First-principles data

Task: estimate the r2SCAN meta-GGA result for the N-P pair (interstitial N and P on Cu's site) in Cu (Fm-3m) (108-site supercell) (remark: not checked against measurements).
Answer: E_bind for the most energetically favourable geometry found (positive if bound) 0.471 eV